First-principles data

Within r²SCAN on PBEsol geometries, substitutional Mn on the Al site at the 1/2⟨110⟩ edge dislocation in Al (aluminium) (space group Fm-3m) (dislocation with b = 1/2⟨110⟩ lying along ⟨112⟩ in the (111) slip plane, defect–image distance 9.8 Å along the line) (remark: this method missed its lab check) is found to have a defect–dislocation interaction energy, with attraction counted as positive of 0.01 eV.

Within RPBE, Ge_Co at an edge ⟨a⟩ dislocation with a prismatic glide plane in Co (cobalt metal) (space group P6<sub>3</sub>/mmc) (dislocation with 1/3⟨11-20⟩ Burgers vector on the (1-100) slip plane, line sense along [0001], supercell length 8.2 Å per defect along the line) (remark: the same calculation in r2SCAN missed its lab check in other metals) is found to have a defect–dislocation interaction energy, with attraction counted as positive of 0.33 eV.

P on N's site at the threading edge (a-type) dislocation in GaN (space group P63mc) (Burgers vector 1/3⟨11-20⟩, line along [0001], glide plane (1-100), core structure: 5/7 ring, one defect per 10.4 Å of line) was studied in DFT (r2SCAN) (remark: this method missed its lab check in Si), where its E<sub>bind</sub> to the dislocation, positive when bound, E<sub>F</sub> at 51% of E<sub>g</sub> from the valence band maximum, q<sub>core</sub> = +1 and q<sub>bulk</sub> = 0 equals 2.85 eV, its segregation energy to the dislocation for charge state +1, sign chosen so that positive means attraction equals 4.07 eV and its segregation energy to the dislocation for charge state 0, sign chosen so that positive means attraction equals 2.86 eV.

P on Rh's site at the 1/2⟨110⟩ 60° dislocation in Rh (space group Fm-3m) (Burgers vector 1/2⟨110⟩, line along ⟨110⟩, glide plane (111), one defect per 8.0 Å of line) was studied in r²SCAN on PBEsol geometries (remark: this method missed its lab check in other metals), where its defect–dislocation interaction energy, with attraction counted as positive equals 0.95 eV.

Within DFT (r2SCAN), interstitial copper atom at a 30° Shockley partial dislocation in Si (elemental silicon) (space group Fd-3m) (Burgers vector 1/6⟨112⟩, line along ⟨110⟩, glide plane (111), core structure: glide set, with its core atoms paired along the line, one defect per 15.4 Å of line) (remark: this method missed its lab check) is found to have a binding energy to the dislocation (positive = attractive) at a Fermi level 0.14 eV above the VBM of 0.42 eV and a binding energy to the dislocation (positive = attractive) at a Fermi level 0.73 eV above the VBM of 0.45 eV.

Substitutional Rh on the W site at the 1/2⟨111⟩ edge dislocation in W (wolfram) (space group Im-3m) (dislocation with b = 1/2⟨111⟩ lying along ⟨112⟩ in the (110) slip plane, defect–image distance 7.7 Å along the line) was studied in r²SCAN on PBEsol geometries (remark: this method missed its lab check), where its defect–dislocation interaction energy, with attraction counted as positive equals 1.63 eV.

Within DFT (PBEsol), oxygen interstitial at the 60-degree dislocation with a 1/2⟨110⟩ Burgers vector in Ir (iridium) (space group Fm-3m) (dislocation with b = 1/2⟨110⟩ lying along ⟨110⟩ in the (111) slip plane, defect–image distance 8.1 Å along the line) (remark: the same calculation in r2SCAN missed its lab check in other metals) is found to have a defect–dislocation interaction energy, with attraction counted as positive of 1.95 eV.

Substitutional Sb on the Ge site at the 90° Shockley partial dislocation in Ge (germanium) (space group Fd-3m) (Burgers vector 1/6⟨112⟩, line along ⟨110⟩, glide plane (111), core structure: glide set, with the double-period reconstruction, one defect per 16.1 Å of line) was studied in HSE06 on r²SCAN geometries (remark: the same calculation in r2SCAN missed its lab check in Si; an electronic state is unsure), where its binding energy to the dislocation (positive = attractive) at a Fermi level 0.04 eV above the VBM equals 0.21 eV and its binding energy to the dislocation (positive = attractive) at a Fermi level 0.61 eV above the VBM equals 0.21 eV.

S on As's site at the Ga core of the 90° Shockley partial in GaAs (space group F-43m) (Burgers vector 1/6⟨112⟩, line along ⟨110⟩, glide plane (111), core structure: glide set, with the double-period reconstruction, one defect per 16.0 Å of line) was studied in dielectric-dependent r²SCAN hybrid on r²SCAN geometries (remark: the same calculation in r2SCAN missed its lab check in Si; includes the potential of a charged line, which depends on the cell), where its segregation energy to the dislocation for charge state +1, sign chosen so that positive means attraction equals 0.62 eV.

C-site N at the C-core 90° partial (Shockley type, basal plane) in SiC (carborundum) (space group P6<sub>3</sub>mc) (4H polytype, Burgers vector 1/3⟨1-100⟩, line along ⟨11-20⟩, glide plane (0001), core structure: glide set, with the double-period reconstruction, one defect per 12.3 Å of line) was studied in HSE06 on r²SCAN geometries (remark: the same calculation in r2SCAN missed its lab check in Si), where its segregation energy to the dislocation for charge state +1, sign chosen so that positive means attraction equals 0.55 eV.

Within r²SCAN on PBEsol geometries, Co on Cu's site at the 1/2⟨110⟩ edge dislocation in Cu (space group Fm-3m) (Burgers vector 1/2⟨110⟩, line along ⟨112⟩, glide plane (111), one defect per 8.7 Å of line) (remark: this method missed its lab check; only the best place tried, as it's hardly bound or is repelled) is found to have a defect–dislocation interaction energy, with attraction counted as positive of -0.10 eV.

Substitutional Bi on the Ta site at the 1/2⟨111⟩ edge dislocation in Ta (tantalum metal) (space group Im-3m) (dislocation with b = 1/2⟨111⟩ lying along ⟨112⟩ in the (110) slip plane, defect–image distance 8.0 Å along the line) was studied in r²SCAN on PBEsol geometries (remark: this method missed its lab check), where its defect–dislocation interaction energy, with attraction counted as positive equals 0.37 eV.

Substitutional Ti on the Mo site at the 1/2⟨111⟩ 71° mixed dislocation in Mo (molybdenum) (space group Im-3m) (dislocation with b = 1/2⟨111⟩ lying along ⟨111⟩ in the (110) slip plane, defect–image distance 8.1 Å along the line) was studied in r²SCAN on PBEsol geometries (remark: this method missed its lab check in other metals; only the best place tried, as it's hardly bound or is repelled), where its defect–dislocation interaction energy, with attraction counted as positive equals 0.03 eV.

Within HSE06 on r²SCAN geometries, Ga replacing Al at a screw-type threading dislocation with a c-type Burgers vector in AlN (aluminium nitride) (space group P6<sub>3</sub>mc) (b = [0001], line direction [0001], lowest-energy core found, one defect every 10.0 Å along the line) (remark: the same calculation in r2SCAN missed its lab check in Si) is found to have a binding energy to the dislocation (positive = attractive) at a Fermi level 1.8 eV above the VBM of 0.27 eV and a binding energy to the dislocation (positive = attractive) at a Fermi level 3.94 eV above the VBM of 0.74 eV.

O on C's site at the 90° Shockley partial in C (space group Fd-3m) (Burgers vector 1/6⟨112⟩, line along ⟨110⟩, glide plane (111), core structure: glide set, with the double-period reconstruction, one defect per 10.1 Å of line) was studied in HSE06 on r²SCAN geometries (remark: the same calculation in r2SCAN missed its lab check in Si), where its segregation energy to the dislocation for charge state 0, sign chosen so that positive means attraction equals 3.23 eV, its segregation energy to the dislocation for charge state +1, sign chosen so that positive means attraction equals 2.35 eV and its segregation energy to the dislocation for charge state -1, sign chosen so that positive means attraction equals 4.21 eV.